{"formula": "cubic silicon dicarbodiimide (Si(CN2)2)", "sg": "Pn-3m", "xc": "r2SCAN meta-GGA", "ΔEf [eV/atom]": -0.2}
{"formula": "matlockite-type calcium hydride bromide", "xc": "diffusion Monte Carlo on cohesion (with LDA's fixed nodes)", "cohesive energy E_coh from diffusion quantum Monte Carlo [eV/atom]": 3.45}
{"formula": "Zr2Mn4P3", "sg": "Amm2", "case": "double counting: fixed, bands: r2scan, kelvin: 600", "xc": "r2SCAN+DMFT at 600 K with a fixed double counting", "magnetic-ion share of the DMFT DOS at the gap edge where that share is smaller (0 if gapless or if a wide band sets the gap) [%]": 0.00}
{"formula": "B10F12", "sg": "I41/a", "case": "(107) surface", "xc": "r2SCAN+rVV10", "surface energy γ [J/m²]": 0.2}
{"formula": "sibirskite (BCaHO3)", "xc": "HSE06 hybrid DFT", "calculated smallest direct gap [eV]": 6.85}
{"formula": "triclinic Ni7PdSi8", "sg": "P-1", "xc": "r2SCAN meta-GGA", "net magnetic moment μ [Bohr magnetons per atom]": 0.0}
{"formula": "orthorhombic Cs2HfO3", "sg": "Cmcm", "xc": "HSE06 hybrid DFT", "ΔEf [eV/atom]": -2.5}
{"formula": "tetragonal Cu2EuO4", "sg": "I4_1/a", "xc": "r2SCAN meta-GGA", "critical tensile strain εc at peak stress [%]": 20, "σ_ideal (tension ∥ c) [GPa]": 31.0}